crystal	symmetry	theory	remark	formation energy [eV/atom]
K2NaMn2F7	#139	PBE+U	-	-2.96
SiGe	#194	LAK	doubtful: it includes the strain energy of another functional's geometry	0.64
Ba4NiRe2O12	#160	PBE+U	-	-2.63
AgAuSe	#63	SevenNet-0 (machine-learned potential)	-	-0.01
MgCdSSe	R3m	LDA	-	-1.04
Fe4STe3	Pmm2	PBE+D3(BJ)	-	-0.15
LaTi2ScO6	#8	vdW-DF-C09	-	-3.39
GaAlNP	#25	GGA-PBE	-	-0.47